Simulation summary

## TaNbS₅ (space group #25)
GGA-PBE results
harmonic mean of the directional hole effective masses: 1.730 m_e

## ordered GeS₀.₂₅Se₀.₅Te₀.₂₅ (space group #8)
rev-vdW-DF2 results
mean atomic volume: 24.1 Å^3/atom